DFT results

CdZnO2 (P-4m2) was studied in r2SCAN shifted to the HSE06 gap, where its refractive index in the long-wavelength limit equals 2.19, its high-frequency dielectric constant equals 4.79, its refractive index at 589 nm equals 2.24, its long-wavelength birefringence equals 0.001, its Δn(589 nm) equals 0.147 and its direct optical absorption onset E$_{onset}$ at 1 μm⁻¹ equals 1.45 eV. tetragonal BiFeO$_4$ (bismuth iron oxide) (I4$_1$md, No. 109) was studied in r2SCAN+U shifted to the HSE06 gap, where its refractive index in the long-wavelength limit equals 2.42, its high-frequency dielectric constant equals 5.85, its refractive index at 589 nm equals 2.66, its long-wavelength birefringence equals 0.136, its Δn(589 nm) equals 0.143 and its direct optical absorption onset E$_{onset}$ at 1 μm⁻¹ equals 1.77 eV.